Calculated properties

| Formula | Symmetry | Case | Functional | Remark | Result |
|---|---|---|---|---|---|
| 3C-SiC | F4̄3m | phosphorus interstitial defect | DFT-r2SCAN | the guest may have taken a host atom's site | nearest-neighbor P-C distance (charge state +5) 1.75 Å; nearest-neighbor P-C distance (charge state +3) 1.78 Å |
| Al substituting for Mo at the (112)[1-10] symmetric tilt grain boundary in C11b MoSi2 | - | 2.44 solute atoms per nm² | LAK + Landauer transport | the same calculation in r2SCAN missed its lab check on pure metals' clean boundaries; may not be converged; sensitive to the cell, as the crystal has few channels | additional specific resistance due to the solute 4.8 fΩ m²; area-specific resistance 21.2 fΩ m²; average electron reflection coefficient 71.1 %; Landauer–Büttiker conductance per unit area 0.03361 ×10¹⁵ S/m² |
| Ga₂O₃ (amorphous) | - | O atom (neighbours Ga at 1.86 Å (which has 4 O), Ga at 1.89 Å (4 O), Ga at 1.93 Å (4 O); 1.45 Å from the defect) at an O vacancy (charge +1; the missing O was bonded to 3 Ga; nearest metals Ga at 1.7 Å, Ga at 1.8 Å, Ga at 2.1 Å, Ga at 3.1 Å and Ga at 3.1 Å) | LAK on r²SCAN geometries | not checked against measurements; a learned potential made the glass; this form is never the stable one in HSE06 | oxygen-17 isotropic hyperfine coupling (HFC) -153 MHz; principal ¹⁷O hyperfine coupling constant of smallest magnitude -140 MHz; ¹⁷O hyperfine coupling A_yy (intermediate-magnitude principal value) -140 MHz; largest-magnitude principal value of the ¹⁷O hyperfine tensor -178 MHz |
| α-cristobalite SiO₂(101) with 4.9 single Si-OH groups per nm² | - | etch step (*CH2)(*O)2SiF + CH3F(g) → (*O)2SiF2 + *CH2(CH3) (CH3F breaking the Si-C back bond; CH2 in place of one of the site's O neighbours), 1.63 nm² cell | ωB97M-V//r²SCAN+rVV10 | not checked against measurements | binding energy of the reactant on the surface before reaction (negative if bound) -0.34 eV |
| gaseous GaCl3(OMe2) | - | name: trichloro(dimethyl ether)gallium | ωB97X-D3(BJ) | - | largest Cl–Ga–O bond angle 102 degrees |
| an O vacancy near the interface of amorphous Al2O3 on amorphous InGaZn4O7 | - | 2.2 Å into the amorphous InGaZn4O7 from interface 1 | DFT-HSE06 | one site in one model; a metastable level; the glass itself may hold the carrier; this method missed its lab check | thermodynamic charge-state transition energy (+1/0) measured from the valence band top of amorphous InGaZn₄O₇ 1.64 eV |
| amorphous ternary oxide containing gallium and zinc in a mole ratio of 1 to 2 | - | O atom (of those within 4 Å) whose 1s level changes most at an O vacancy holding one H (charge -1; with two electrons trapped on metals) | r²SCAN ΔSCF | not checked against measurements; a learned potential made the glass; some sites may ionize in a larger cell; some sites include a lasting rearrangement of the glass; most sites are probably less stable than at charge +1 | 1-standard-deviation spread of the O 1s XPS chemical shift over 5 sites 0.42 eV |
| non-crystalline Si₃N₄ with 4.3 surface NH₂ and 4.3 surface NH per square nanometer | - | (cyclopentadienyl)tris(dimethylamido)hafnium adsorbed on a full inhibitor layer of 1,2,4-triazole (bound by triazole + NH2* → C2H2N3* + NH3; 3.4 per nm²), less one molecule per cell,, 1.16 nm² cell | transition-state theory on rev-vdW-DF2//r²SCAN+rVV10 | not checked against measurements; one patch of a glass that a learned potential made; the slab has a lower form; with estimated vibrations | Arrhenius activation energy for molecular desorption (250 °C) 0.95 eV; log10 of the first-order rate constant for molecular desorption in s⁻¹ at 150 °C 7.7; log10 of the first-order rate constant for molecular desorption in s⁻¹ at 250 °C 9.9; log10 of the first-order rate constant for molecular desorption in s⁻¹ at 350 °C 11.4 |